Crystal, Space group, Functional, Remark, DOS near EF (about ±0.2 eV) [states/eV per atom], Maximum local spin moment [μ_B], Largest single-atom μ_orb (magnitude) [μ_B]
NiCo2Sn2, "P-6m2, #187", PBEsol+SOC, not the ground state, 0.847, 1.052, 0.054